According to DFT (r2SCAN), Ca5Fe2(CO3)8 (space group P1) has a density ρ of 2.90 g/cm3, a decomposition energy (negative if stable) of 30 meV/atom and an E_coh per atom of 5.88 eV/atom.